Task: estimate the PBEsol ΔSCF on r2SCAN+rVV10 geometries result for a C atom (bonded to 3 H and C) of intact adsorbed Pt(MeCp)Me3 on bare (0001) β-Si₃N₄ (coverage = 0.67/nm2) (remark: its lab check passed, but had no case like this; the surface is metastable, as it has a lower form; partly dissociated, with a bond stretched by over 18%; at best metastable, as a reacted form is lower).
Answer: core-level C 1s binding energy (from the vacuum level of the adsorbate-free surface, calibrated to one measured line) 291.12 eV

Q: What does r2SCAN on r2SCAN+rVV10 geometries give for a vacuum-separated HfO₂ (011) slab containing 8 cation planes and constructed from the non-centrosymmetric orthorhombic structure (space group Pca2_1) (polar axis: c, adsorbed H₂O: 5 per face, cell area: 37 Å²) (remark: the same calculation in r2SCAN+rVV10 missed its lab check; includes the effect of the field from its faces' net charge; the bare film is only metastable)?
A: The energy change from the bare film (per H2O taken up, negative if favorable) is -1.150 eV.

Task: estimate the r2SCAN molecular dynamics result for one impact of a neutral 35 eV Ar atom on monolayer of WSe2 (incident along the normal, aimed at a point 0.1 Å from the middle of the widest gap between the top atoms, on a line that passes 1.81 Å from Se at the top and 1.94 Å from Se at the top, slab at 0 K, depths below the host's highest atom, negative above it) (remark: one trajectory, not a mean).
Answer: gain in potential energy (at 306 fs) 12.65 eV and gain in potential energy (at 348 fs) 13.83 eV

Q: What does HSE06 give for an N vacancy with added H and F near the interface of Si3N4 on the polar faces of GaN (1.4 Å into the GaN from interface 1, the Ga face, (0001), of GaN against Si3N4) (remark: one site in one model)?
A: The net spin moment (charge state +3) is 0.00 μB.

Task: estimate the optB88-vdW//rev-vdW-DF2 result for the dissociation of adsorbed SiHCl₃ into adsorbed SiCl₃ and adsorbed H on the Si-terminated (011) surface of IrSi (b < a < c setting) precovered with 7.6 Cl per nm² (supercell area of 1.57 nm²) (remark: the same calculation in rev-vdW-DF2 missed its lab check on clean surfaces' barriers; the layer rearranges into a higher form than its reference, and a lower one may exist).
Answer: activation barrier from the adsorbed reactant 1.44 eV, energy of the transition state relative to the gas-phase reactant 0.99 eV and energy of the transition state less that on the clean surface, both relative to the gas 1.44 eV

Q: What does rev-vdW-DF2 give for the reaction SiBrI* → SiI* + Br* on Sc/Si-terminated ScSi(010) (axes c < a < b) (remark: this method missed its lab check; no saddle was found on the path; further bonds break past the saddle)?
A: The energy of the proposed path's top above the adsorbed reactant is 0.17 eV.

Q: What does LAK ΔSCF on r2SCAN geometries give for an In atom (neighbours O at 2.15, 2.23, 2.33, 2.34, 2.51 and 2.56 Å; H at 1.73 Å; nearest metal Zn at 3.29 Å; 1.73 Å from the defect) at an O vacancy with one H 2.8 Å away (charge -1; as H on metal; the missing O was bonded to 3 In; the metals nearest to the vacant site are In at 1.5 Å, In at 1.9 Å, In at 2.3 Å, In at 2.8 Å and In at 3.4 Å) in amorphous In-Zn oxide (In:Zn = 5:1) (remark: not checked against measurements; a learned potential made the glass; metals trap two of the electrons, and in HSE06 such forms are almost never as stable as charge +1; without the cell's charged background, about 0.2 eV higher per unit of positive charge)?
A: The core-level In 3d binding-energy shift (relative to its element's mean in the defect-free film) is -0.03 eV.

Task: estimate the r2SCAN+rVV10 result for SiH2(NHtBu)2 adsorbed on hydroxylated bixbyite In2O3(111), with 3.4 bridging OH per nm² (molecular adsorption, coverage 0.56 nm⁻²) (remark: at best metastable, as a reacted form is lower in r2SCAN+rVV10).
Answer: deformation energy of the surface 0.68 eV, deformation energy of the adsorbate 1.96 eV, interaction energy of the deformed adsorbate and surface -4.55 eV and nonlocal dispersion term of the adsorption energy -0.85 eV

Q: What does r²SCAN give for Ti-site Cr in rutile (titanium(IV) oxide) (total spin moment of 2 μB in the 0 charge state and 3 μB in the -1 charge state) (remark: depends on the cell's size; this method missed its lab check)?
A: The transition level above valence band (0/-1) is 0.69 eV and the transition level below conduction band (0/-1) is 1.52 eV.

Task: estimate the r2SCAN+rVV10//rev-vdW-DF2 result for SiI₃OC(CH₃)(CHC(CH₃)(O))* → acac* + SiI₃* over NiSi(010), Ni/Si termination, axes b < a < c (acac: acetylacetonate) (remark: the same calculation in rev-vdW-DF2 missed its lab check; a lower, chelated state may have been missed; it probably has a faster way to split; only an estimate, as no saddle converged).
Answer: activation barrier from the adsorbed reactant 0.44 eV

Q: What does rev-vdW-DF2 give for the reaction Cu(hfac)(vtms)* → Cu(vtms)* + hfac* on Al/Cu-terminated η2-CuAl(001) (axes b < c < a) (hfac: hexafluoroacetylacetonate, vtms: vinyltrimethylsilane, SiC5H12) (remark: this method missed its lab check; it probably has a faster way to split)?
A: The activation barrier from the adsorbed reactant is 0.30 eV and the energy of the transition state relative to the gas-phase reactant is -3.38 eV.

Task: estimate the optB86b-vdW on r2SCAN geometries result for vacancy-mediated migration of Os in elemental rhodium (Fm-3m, cubic) (substituting for Rh, as a complex with a vacant Rh site) (remark: not checked against measurements).
Answer: migration barrier (in all three dimensions) 2.57 eV, top of the highest hop in which the guest moves (above the lowest guest-vacancy pair) 2.57 eV and solute-vacancy binding energy (positive if they attract) 0.02 eV